[PET-MAD-S 1.6 (machine-learned potential)] AlIn₄P₃Sb₂ in Imm2, orthorhombic, under 2 GPa pressure: mean atomic volume = 27.1 Å³ per atom